Task: estimate the r²SCAN+rVV10 result for YHo₂Rb₃S₆ in C2/m.
Answer: formation energy -2.2 eV/atom

Task: estimate the DFT-r2SCAN result for Ba3Sn8Bi in P3m1.
Answer: formation energy -0.4 eV/atom

Task: estimate the r²SCAN+rVV10 result for NbAg₂CsCl₈ in P1̄.
Answer: formation energy -1.4 eV/atom

Task: estimate the DFT-r2SCAN result for Th2Ni7 in R-3m.
Answer: formation energy -0.4 eV/atom